DFT results

## ditantalum nitride (No. 164), unsupported (0001) film with a thickness of 0.98 nm, made, [11-20] transport at 300 K, 6 atomic layers, two Ta-terminated surfaces with an as-cut outer Ta–N interlayer distance of 1.26 Å
r2SCAN results
remark: not checked against measurements
ballistic conductance per width: 7.42 G₀/nm
ballistic conductance per cross-sectional area: 0.587 ×10¹⁵ S/m²
ratio to the bulk's ballistic conductance per area: 0.835
ratio to the bulk's conductivity (at the same constant relaxation time): 0.656

## Al(C2H5)2(dmap) adsorbed on Al-terminated NiAl(100), dmap: 1-dimethylamino-2-propoxide
detailed balance with unit sticking on rev-vdW-DF2 results
remark: this method missed its lab check on binding energies
log10 of the desorption rate constant in s⁻¹ (200 °C): -4.5
log10 of the desorption rate constant in s⁻¹ (300 °C): -0.4
log10 of the desorption rate constant in s⁻¹ (400 °C): 2.5

## bond scission of adsorbed AlHF that gives AlH* and F* on platinum (111)
harmonic transition-state theory on rev-vdW-DF2 results
remark: this method missed its lab check on barriers; the saddle has no imaginary mode on a rigid slab
log10 of the forward rate constant in s⁻¹ (200 °C): -4.6
log10 of the forward rate constant in s⁻¹ (300 °C): -1.7
log10 of the forward rate constant in s⁻¹ (400 °C): 0.3
log10 of the backward rate constant in s⁻¹ (300 °C, per site at unit coverages): 11.0

## AlAs (F-43m) with O on 6.25% of the As sites (1.4×10²¹ cm⁻³), periodic array of neutral dopants, at the undoped r2SCAN lattice, site symmetry 3m, no spin-orbit coupling
LAK on r2SCAN geometries results
remark: not checked against measurements; one dopant per cell can't show mixed charge states
number of free carriers per dopant in the host's bands: 0.00

## RhSi (P213), B20 structure, in tension along [111], other stresses relaxed
PBEsol results
true tensile stress (at 1% tensile strain): 2.62 GPa
true tensile stress (at 2.5% tensile strain): 6.22 GPa
true tensile stress (at 5% tensile strain): 11.3 GPa
true tensile stress (at 7.5% tensile strain): 15.4 GPa
true tensile stress (at 10% tensile strain): 18.1 GPa
true tensile stress (at 12.5% tensile strain): 19.7 GPa

## reaction Rh(acac)(cod)* → Rh(cod)* + acac* on Rh(211) precovered with 5.6 Al per nm², 1.78 nm² cell, acac: acetylacetonate, cod: 1,5-cyclooctadiene
RPBE//rev-vdW-DF2 results
remark: the clean surface was searched harder than the layer; no saddle was found on the path
energy of the proposed path's top less that on the clean surface, both relative to the gas: -0.49 eV

## α-cristobalite SiO2(101) with a single-silanol surface concentration of 4.9 × 10¹⁴ cm⁻², reaction O-H* + BCl3 + MeNH2 → O-BCl2* + MeNH2·HCl (first ligand exchange), cell area 1.63 nm²
r2SCAN+rVV10 results
remark: the saddle covers only a later part of the step; so low a frequency is only rough
lower bound on the transition state's imaginary frequency: 92 cm-1

## initially bare W(110) after adding 14.2 F per nm², one impact of a neutral 15 eV Ar atom, impinging along the normal 0.1 Å from the top atom (F), path 0.08 Å from F raised 1.6 Å above the top and 1.37 Å from W at the top, 0 K substrate
r2SCAN molecular dynamics results
remark: one trajectory, not a mean
kinetic energy of the atoms that stay (at the run's end, after 158 fs): 4.24 eV
gain in potential energy (at the run's end, after 158 fs): 6.87 eV
energy carried off by the damping that stands for the surrounding solid (at the run's end, after 158 fs): 0.70 eV

## decomposition of SiCl4* to SiCl3* + Cl* over silicon-terminated CoSi2(111) with preadsorbed cobalt (5.4 atoms/nm²), supercell area of 1.12 nm²
harmonic transition-state theory on rev-vdW-DF2 results
remark: this method missed its lab check on clean surfaces' barriers; the program warned about an electronic state; the saddle is mainly another motion than the bond's breaking; may be too fast, as any rise to the separated fragments isn't counted
log10 of the forward rate constant in s⁻¹ (200 °C): 10.0
log10 of the forward rate constant in s⁻¹ (300 °C): 10.5
log10 of the forward rate constant in s⁻¹ (400 °C): 10.8
log10 of the reaction probability per collision from the gas (300 °C): 0.0

## gallium zinc oxide (amorphous, 1 Ga per 2 Zn), O atom (neighbours Ga at 1.83 Å (which has 4 O), Zn at 1.88 Å (4 O), Zn at 1.92 Å (4 O); 3.75 Å from the defect) at an O vacancy (charge +2; the missing O was bonded to 1 Ga and 2 Zn; nearest metals Zn at 2.4 Å, Ga at 2.4 Å, Zn at 3.0 Å, Zn at 3.2 Å and Zn at 3.5 Å)
r2SCAN with a full core hole results
remark: such values missed their lab check; a learned potential made the glass
shift of the onset of the O K-edge absorption (relative to the same atom without the defect): -0.49 eV
shift of the centroid of the O K-edge absorption (relative to the same atom without the defect): 0.16 eV

## alpha-calcium fluoride, point defect K_i
r2SCAN results
remark: a lower state may be missing
unpaired electrons (charge +1): 0.0
unpaired electrons (charge 0): 1

## H-terminated Ge(001)-(2×1), reaction SiHCl3(g) + H* → SiHCl2* + HCl(g) (exchange with a surface group; the two bonds swap partners) at a surface Ge atom, 2.56 nm² supercell
transition-state theory on RPBE//r2SCAN+rVV10 results
remark: not checked against measurements
log10 of the rate of crossing the barrier in s⁻¹ (from the gas at 1 Torr, per free site, 300 °C): -18.9
log10 of the rate of crossing the barrier in s⁻¹ (from the gas at 1 Torr, per free site, 400 °C): -15.7
log10 of the rate of crossing the barrier in s⁻¹ (from the gas at 1 Torr, per free site, 500 °C): -13.4

## luzonite Ga3AlAs4, point defect Gd_Ga, ordered alloy, elemental reference states for all atomic chemical potentials
rev-vdW-DF2 with HSE06 band edges results
remark: the guest's 4f shell is frozen; not checked against measurements
formation energy with Fermi level in mid gap: 0.04 eV
most stable charge with Fermi level in mid gap: 0.00 e

## bare InP(110), O atom (bonded to H and C; donating an H bond to O) of intact adsorbed hexafluoroacetylacetone (enol), coverage 0.68 per nm²
PBEsol ΔSCF on r2SCAN+rVV10 geometries results
remark: not checked against measurements
core-level O 1s binding-energy shift (relative to O bonded to H and C in gaseous Hhfac): -3.24 eV

## the aqueous equilibrium [Fe(C3H2O4)2(H2O)2]⁻ + C3H2O4²⁻ ⇌ [Fe(C3H2O4)3]³⁻ + 2 H2O, ligand, in any protonation state: malonate
PBE0-D3(BJ)/SMD//B3LYP-D4 with no outer waters results
remark: the same calculation in ωB97M-V/SMD missed its lab check; the method's mean absolute error on like measurements is 10.0 log units
log10 of the binding constant at 25 °C: 12.6

## molybdenum (No. 229), ordered Pt-for-Mo substitution (1 per 16 Mo sites), uncharged Mo15Pt ordered cell, symmetry Pm-3m, pulled along [100] under uniaxial stress
r2SCAN results
transverse strain (along [010], at 12.5% tensile strain): -3.9 %
transverse strain (along [010], at 15% tensile strain): -4.9 %

## an O vacancy with added S near the interface of amorphous HfO2 on amorphous InGaZnO4, 5.7 Å into the amorphous HfO2 from interface 1
r2SCAN results
remark: one site in one model; a metastable level in HSE06; the passivant doesn't stay bonded at the defect; includes a wider rearrangement of the stack; its depth differs with its charge; the same calculation in HSE06 missed its lab check
transition level above valence band of amorphous InGaZnO4 (+5/+4): 1.44 eV

## cubic indium(III) oxide, N_O-N_O associate, charge +2, spin 1, about C2 symmetry, nucleus: In with 6 O at 2.12 to 2.23 Å, 4.83 Å from the atom with the most spin, mean of 2 alike
PBEsol on HSE06 geometries results
remark: the sign means little, as η is near 1
quadrupole coupling eQVzz/h of ¹¹⁵In: -102 MHz

## the aqueous cleavage of the Si-N bond of SiF3-N(CH3)2 (a cluster model of SiCN) by acid hydrolysis with H3O⁺, 3 further explicit waters, etchant at 1 mol/L, associative path
LC-ωPBE-D3(BJ)/SMD//B3LYP-D4 results
remark: this method missed its lab check; the change with temperature is unreliable; ωB97M-V's Si-N barriers are far below those from measured etch rates
log10 of the Eyring rate per bond in s⁻¹ (80 °C, 1 mol/L of etchant): 3.6
log10 of the Eyring rate per bond in s⁻¹ (160 °C, 1 mol/L of etchant): 3.6

## amorphous indium gallium zinc oxide with an atomic ratio of In:Ga:Zn = 4:2:3, O atom (neighbours Ga at 1.83 Å (which has 4 O), Zn at 2.00 Å (4 O), In at 2.11 Å (5 O); 2.72 Å from the defect) at an O vacancy (charge 0; the missing O was bonded to 2 In and 2 Zn; nearest metals Zn at 1.8 Å, In at 1.9 Å, Zn at 2.1 Å, In at 2.4 Å and Ga at 3.4 Å)
r2SCAN with a full core hole results
remark: such values missed their lab check; a learned potential made the glass
shift of the onset of the O K-edge absorption (relative to the same atom without the defect): -0.25 eV
shift of the centroid of the O K-edge absorption (relative to the same atom without the defect): -0.11 eV

## zinc-blende SiGe (F-43m), Ag on Si's site, an ordered alloy, net spin 2 μB at charge -1 and 1 μB at charge -2
DD-r2SCAN results
remark: the spin is unsure; such values missed their lab check
emission width at 0 K (electron capture at charge -1): 0.06 eV

## cubic yttria, N_O-Ca_Y associate, energetically preferred configuration in each charge state
DD-r2SCAN results
remark: the supercell may bias an open shell's anisotropy; not checked against measurements
lowest principal value of the elastic dipole (positive if it expands the crystal) (charge +1, Fermi level at the valence band top): -2.8 eV
middle principal value of the elastic dipole (positive if it expands the crystal) (charge +1, Fermi level at the valence band top): 4.4 eV
highest principal value of the elastic dipole (positive if it expands the crystal) (charge +1, Fermi level at the valence band top): 9.9 eV

## α-Al2O3 (R-3c), Co on Al's site, charge -2, spin 1, about C3 symmetry, nucleus: Al with 6 O at 1.78 to 2.00 Å, 3.56 Å from the atom with the most spin, mean of 3 alike
DD-PBE0 on HSE06 geometries results
remark: the isotropic part lacks core polarization
isotropic ²⁷Al hyperfine coupling a: 0.64 MHz
axial ²⁷Al hyperfine coupling b (A∥ = a + 2b): 0.42 MHz

## gallium(III) phosphide, point defect Ga_P, energetically preferred configuration in each charge state
r2SCAN results
remark: not checked against measurements
transition level above valence band (-1/-2): 0.95 eV
pressure coefficient of the transition level's height above the valence band (-1/-2): 5 meV/GPa
pressure coefficient of the transition level's depth below the conduction band (-1/-2): -24 meV/GPa